DFT results

With transition-state theory on RPBE//r2SCAN+rVV10, we obtain for the reaction H2O(g) → OH* + H* (dissociative adsorption) at the two atoms of one dimer (bare Si and bare Si) on H-terminated Si(001)-(2×1) except at the reaction site (2.36 nm² surface cell) (remark: r2SCAN+rVV10 missed its lab check on barriers) a log10 of the rate of crossing the barrier in s⁻¹ (from the gas at 1 Torr, per free site, 400 °C) of 3.2, a log10 of the rate of crossing the barrier in s⁻¹ (from the gas at 1 Torr, per free site, 600 °C) of 3.0, a log10 of the rate of crossing the barrier in s⁻¹ (from the gas at 1 Torr, per free site, 800 °C) of 2.9, a log10 of the rate of crossing the barrier in s⁻¹ (from the gas at 1 Torr, per free site, 1000 °C) of 2.9, a log10 of the rate constant of crossing the barrier in s⁻¹ (from the adsorbed state, 400 °C) of 11.5 and a log10 of the rate constant of crossing the barrier in s⁻¹ (from the adsorbed state, 600 °C) of 11.7.
With transition-state theory on r2SCAN+rVV10, we obtain for the reaction O-AlEt2* + H2O → O-AlEt(OH)* + C2H6 (co-reactant's ligand exchange; following O-H* + AlEt3 → O-AlEt2* + C2H6; the grafted Al is bonded to one O and one OH of the surface) on low-cristobalite SiO2(101) with 4.9 single silanol groups per square nanometre (1.63 nm² surface cell) (remark: this method missed its lab check on barriers) a log10 of the rate of crossing the barrier in s⁻¹ (from the gas at 1 Torr, per free site, 300 °C) of 4.8, a log10 of the rate of crossing the barrier in s⁻¹ (from the gas at 1 Torr, per free site, 400 °C) of 4.3, a log10 of the rate constant of crossing the barrier in s⁻¹ (from the adsorbed state, 100 °C) of 4.8, a log10 of the rate constant of crossing the barrier in s⁻¹ (from the adsorbed state, 200 °C) of 6.3, a log10 of the rate constant of crossing the barrier in s⁻¹ (from the adsorbed state, 300 °C) of 7.3 and a log10 of the rate constant of crossing the barrier in s⁻¹ (from the adsorbed state, 400 °C) of 8.0.
With transition-state theory on HSE06-D3(BJ)//r2SCAN+rVV10 with a ωB97M-V cluster correction, we obtain for the etch step (*GeH)(*Si)2SiH + HF(g) → (*Si)2SiHF + *GeH2 (HF breaking the Si-Ge dimer bond) on (2×1)-reconstructed Si0.5Ge0.5(100) surface with each dimer atom terminated by one hydrogen atom (reacting Si initially bonded to H (1.49 Å), Si (2.35 Å), Si (2.36 Å) and Ge (2.46 Å), breaking the 2.46 Å bond, cell area 1.22 nm²) (remark: r2SCAN+rVV10 missed its lab check on barriers; one random arrangement of the alloy) a log10 of the rate of crossing the barrier in s⁻¹ (from the gas at 1 Torr, per free site, 25 °C) of -19.3, a log10 of the rate of crossing the barrier in s⁻¹ (from the gas at 1 Torr, per free site, 250 °C) of -9.5, a log10 of the rate of crossing the barrier in s⁻¹ (from the gas at 1 Torr, per free site, 600 °C) of -4.2 and a log10 of the rate constant of crossing the barrier in s⁻¹ (from the adsorbed state, 25 °C) of -12.4.
With transition-state theory on r2SCAN+rVV10, we obtain for the reaction AsH3(g) → AsH2* + H* (dissociative adsorption; AsH2 goes to the Si atom and H to the Sn atom) at the two atoms of one dimer (bare Si and bare Sn) on clean Si(001)-(2×1) surface (2.36 nm² surface cell) (remark: this method missed its lab check on barriers; a lower path may exist) a log10 of the rate of crossing the barrier in s⁻¹ (from the gas at 1 Torr, per free site, 400 °C) of 3.6, a log10 of the rate of crossing the barrier in s⁻¹ (from the gas at 1 Torr, per free site, 600 °C) of 3.4, a log10 of the rate of crossing the barrier in s⁻¹ (from the gas at 1 Torr, per free site, 800 °C) of 3.2, a log10 of the rate of crossing the barrier in s⁻¹ (from the gas at 1 Torr, per free site, 1000 °C) of 3.2, a log10 of the rate constant of crossing the barrier in s⁻¹ (from the adsorbed state, 400 °C) of 6.3 and a log10 of the rate constant of crossing the barrier in s⁻¹ (from the adsorbed state, 600 °C) of 7.8.
With transition-state theory on RPBE//r2SCAN+rVV10, we obtain for the reaction N2(g) → N2* (addition to dangling bonds; one N atom bonds to each site) at an atom of a step's edge and the lower terrace's nearest (bare Si and bare C) on stepped 4H-SiC(000-1) surface with bilayer steps, H-terminated except at the reaction site (2.62 nm² surface cell) (remark: r2SCAN+rVV10 missed its lab check on barriers; a barrierless path may exist) a log10 of the rate of crossing the barrier in s⁻¹ (from the gas at 1 Torr, per free site, 1100 °C) of 3.3, a log10 of the rate of crossing the barrier in s⁻¹ (from the gas at 1 Torr, per free site, 1350 °C) of 3.5 and a log10 of the rate of crossing the barrier in s⁻¹ (from the gas at 1 Torr, per free site, 1600 °C) of 3.7.
With transition-state theory on HSE06-D3(BJ)//r2SCAN+rVV10, we obtain for the etch step (*N)2HfF2 + H2O(g) → (*N)HfF2(OH) + *NH (H2O breaking the Hf-N back bond; once the site has reacted with 1 HF; Hf in place of the reacting Si atom; the site also has a dative bond to *NH; the site also has a dative bond to *NH2) on β-Si3N4(0001) surface with 6.0 NH2 groups and 6.0 NH groups per nm² (1.50 nm² surface cell) (remark: r2SCAN+rVV10 missed its lab check on barriers; a higher saddle may lie on the way) a log10 of the rate of crossing the barrier in s⁻¹ (from the gas at 1 Torr, per free site, 25 °C) of -10.2, a log10 of the rate of crossing the barrier in s⁻¹ (from the gas at 1 Torr, per free site, 250 °C) of -5.2, a log10 of the rate of crossing the barrier in s⁻¹ (from the gas at 1 Torr, per free site, 600 °C) of -2.4, a log10 of the rate constant of crossing the barrier in s⁻¹ (from the adsorbed state, 25 °C) of -8.9, a log10 of the rate constant of crossing the barrier in s⁻¹ (from the adsorbed state, 250 °C) of -0.1 and a log10 of the rate constant of crossing the barrier in s⁻¹ (from the adsorbed state, 600 °C) of 4.5.
Calculations on the reaction SiH4(g) → SiH3* + H* (dissociative adsorption; SiH3 goes to the Ga adatom and H to the N rest atom) at an adatom and the nearest rest atom (bare Ga and bare N) on clean GaN(000-1)-(2×2) with Ga adatoms (1.05 nm² surface cell) with transition-state theory on rev-vdW-DF2//r2SCAN+rVV10 (remark: r2SCAN+rVV10 missed its lab check on barriers; a lower path may exist) yield a log10 of the rate of crossing the barrier in s⁻¹ (from the gas at 1 Torr, per free site, 700 °C) of 4.0, a log10 of the rate of crossing the barrier in s⁻¹ (from the gas at 1 Torr, per free site, 900 °C) of 3.9, a log10 of the rate of crossing the barrier in s⁻¹ (from the gas at 1 Torr, per free site, 1100 °C) of 3.9 and a log10 of the rate constant of crossing the barrier in s⁻¹ (from the adsorbed state, 700 °C) of 11.7.
With transition-state theory on HSE06-D3(BJ)//r2SCAN+rVV10, we obtain for the reaction SiH3CH3(g) → SiH2CH3* + H* (dissociative adsorption; SiH2CH3 goes to the Sb atom and H to the Si atom) at the two atoms of one dimer (bare Si and bare Sb) on clean Si(001)-(2×1) surface (2.36 nm² surface cell) (remark: r2SCAN+rVV10 missed its lab check on barriers; its electronic state is in doubt) a log10 of the rate of crossing the barrier in s⁻¹ (from the gas at 1 Torr, per free site, 400 °C) of -0.3, a log10 of the rate of crossing the barrier in s⁻¹ (from the gas at 1 Torr, per free site, 600 °C) of 0.3, a log10 of the rate of crossing the barrier in s⁻¹ (from the gas at 1 Torr, per free site, 800 °C) of 0.7, a log10 of the rate of crossing the barrier in s⁻¹ (from the gas at 1 Torr, per free site, 1000 °C) of 1.0, a log10 of the rate constant of crossing the barrier in s⁻¹ (from the adsorbed state, 400 °C) of 6.9 and a log10 of the rate constant of crossing the barrier in s⁻¹ (from the adsorbed state, 600 °C) of 8.1.
With transition-state theory on RPBE//r2SCAN+rVV10, we obtain for the reaction SiH2Cl2(g) → SiHCl2* + H* (dissociative adsorption; SiHCl2 goes to the P atom and H to the Ge atom) at the two atoms of one dimer (bare Ge and bare P) on clean Ge(001)-2×1 (2.56 nm² cell) (remark: r2SCAN+rVV10 missed its lab check on barriers) a log10 of the rate of crossing the barrier in s⁻¹ (from the gas at 1 Torr, per free site, 300 °C) of -4.0, a log10 of the rate of crossing the barrier in s⁻¹ (from the gas at 1 Torr, per free site, 400 °C) of -3.3 and a log10 of the rate of crossing the barrier in s⁻¹ (from the gas at 1 Torr, per free site, 500 °C) of -2.8.
With transition-state theory on ωB97M-V//r2SCAN+rVV10, we obtain for the reaction O-MoO2Cl* + H2O → O-MoO2(OH)* + HCl (co-reactant's ligand exchange; following O-H* + MoO2Cl2 → O-MoO2Cl* + HCl; the grafted Mo is bonded to two O of the surface) on hydroxylated monoclinic HfO2(-111) surface with terminal and bridging OH densities of 2.3 and 2.3 nm⁻², respectively (1.31 nm² surface cell) (remark: r2SCAN+rVV10 missed its lab check on barriers; a higher saddle may lie on the way; the barrier may be largely the molecule's release from another site) a log10 of the rate of crossing the barrier in s⁻¹ (from the gas at 1 Torr, per free site, 400 °C) of -0.6, a log10 of the rate constant of crossing the barrier in s⁻¹ (from the adsorbed state, 100 °C) of -10.0, a log10 of the rate constant of crossing the barrier in s⁻¹ (from the adsorbed state, 200 °C) of -5.0, a log10 of the rate constant of crossing the barrier in s⁻¹ (from the adsorbed state, 300 °C) of -1.8 and a log10 of the rate constant of crossing the barrier in s⁻¹ (from the adsorbed state, 400 °C) of 0.5.
With transition-state theory on r2SCAN+rVV10, we obtain for the reaction SiHCl3(g) → SiHCl2* + Cl* (dissociative adsorption; the two halves go to the two atoms of one dimer) at whichever two nearby dimer atoms give the lowest path (bare Ge and bare Ge) on clean strained-Ge (001) surface (2×1, −3.0% in-plane strain) (2.41 nm² surface cell) (remark: this method missed its lab check on barriers) a log10 of the rate of crossing the barrier in s⁻¹ (from the gas at 1 Torr, per free site, 300 °C) of 0.3, a log10 of the rate of crossing the barrier in s⁻¹ (from the gas at 1 Torr, per free site, 400 °C) of 0.4, a log10 of the rate of crossing the barrier in s⁻¹ (from the gas at 1 Torr, per free site, 500 °C) of 0.5, a log10 of the rate constant of crossing the barrier in s⁻¹ (from the adsorbed state, 300 °C) of 8.3, a log10 of the rate constant of crossing the barrier in s⁻¹ (from the adsorbed state, 400 °C) of 8.8 and a log10 of the rate constant of crossing the barrier in s⁻¹ (from the adsorbed state, 500 °C) of 9.1.
With transition-state theory on ωB97M-V//r2SCAN+rVV10, we obtain for the reaction O-GaMe2* + H2O → O-GaMe(OH)* + CH4 (co-reactant's ligand exchange; following O-H* + GaMe3 → O-GaMe2* + CH4; the grafted Ga is bonded to two O of the surface) on a-InGaZnO4 surface, OH coverage 6.9 nm⁻² (1.16 nm² surface cell) (remark: r2SCAN+rVV10 missed its lab check on barriers; a lower path may exist; one patch of a glass that a learned potential made; other bonds change too; the barrier may be largely the molecule's release from another site) a log10 of the rate of crossing the barrier in s⁻¹ (from the gas at 1 Torr, per free site, 200 °C) of -5.2, a log10 of the rate of crossing the barrier in s⁻¹ (from the gas at 1 Torr, per free site, 300 °C) of -4.0, a log10 of the rate of crossing the barrier in s⁻¹ (from the gas at 1 Torr, per free site, 400 °C) of -3.2, a log10 of the rate constant of crossing the barrier in s⁻¹ (from the adsorbed state, 100 °C) of -7.8, a log10 of the rate constant of crossing the barrier in s⁻¹ (from the adsorbed state, 200 °C) of -3.5 and a log10 of the rate constant of crossing the barrier in s⁻¹ (from the adsorbed state, 300 °C) of -0.7.
Calculations on the reaction S-H* + MoO2Cl2 → S-MoO2Cl* + HCl (first ligand exchange) on zinc-blende ZnS(110), with one H2S for each top Zn, a third of them split into SH and H (1.22 nm² surface cell) with transition-state theory on r2SCAN+rVV10 (remark: this method missed its lab check on barriers; the reference surface relaxed to a lower form) yield a log10 of the rate of crossing the barrier in s⁻¹ (from the gas at 1 Torr, per free site, 100 °C) of 1.4, a log10 of the rate of crossing the barrier in s⁻¹ (from the gas at 1 Torr, per free site, 200 °C) of 1.2, a log10 of the rate of crossing the barrier in s⁻¹ (from the gas at 1 Torr, per free site, 300 °C) of 1.1, a log10 of the rate of crossing the barrier in s⁻¹ (from the gas at 1 Torr, per free site, 400 °C) of 1.1, a log10 of the rate constant of crossing the barrier in s⁻¹ (from the adsorbed state, 100 °C) of 3.6 and a log10 of the rate constant of crossing the barrier in s⁻¹ (from the adsorbed state, 200 °C) of 5.5.
With transition-state theory on HSE06-D3(BJ)//r2SCAN+rVV10, we obtain for the etch step HCl(g) → Cl (on 1 Ga) + H (on 1 As) (HCl splitting its H-Cl bond, starting over Ga and As) on bare (110) surface of GaAs (1.35 nm² surface cell) (remark: not checked against measurements; a barrierless path may exist; a lower path may exist) a log10 of the rate of crossing the barrier in s⁻¹ (from the gas at 1 Torr, per free site, 25 °C) of 1.9, a log10 of the rate of crossing the barrier in s⁻¹ (from the gas at 1 Torr, per free site, 250 °C) of 2.2, a log10 of the rate of crossing the barrier in s⁻¹ (from the gas at 1 Torr, per free site, 600 °C) of 2.5, a log10 of the rate constant of crossing the barrier in s⁻¹ (from the adsorbed state, 25 °C) of 5.2, a log10 of the rate constant of crossing the barrier in s⁻¹ (from the adsorbed state, 250 °C) of 7.7 and a log10 of the rate constant of crossing the barrier in s⁻¹ (from the adsorbed state, 600 °C) of 9.1.
With transition-state theory on ωB97M-V//r2SCAN+rVV10, we obtain for the etch step CH2F2(g) → CH2F (on 1 O and 1 Ti) + F (on 1 Ti) (CH2F2 breaking its C-F bond) on clean rutile TiO2(110) surface (1.15 nm² surface cell) (remark: not checked against measurements; sensitive to the slab's thickness) a log10 of the rate of crossing the barrier in s⁻¹ (from the gas at 1 Torr, per free site, 250 °C) of -7.4, a log10 of the rate of crossing the barrier in s⁻¹ (from the gas at 1 Torr, per free site, 600 °C) of -3.7, a log10 of the rate constant of crossing the barrier in s⁻¹ (from the adsorbed state, 25 °C) of -15.0, a log10 of the rate constant of crossing the barrier in s⁻¹ (from the adsorbed state, 250 °C) of -3.1 and a log10 of the rate constant of crossing the barrier in s⁻¹ (from the adsorbed state, 600 °C) of 3.3.